Computed values

With DFT-r2SCAN, we obtain for Sr2Pd2Sn in No. 43 an Im ε_inter at ħω = 3 eV of 7.4 and an Im ε_inter at ħω = 5 eV of 4.8.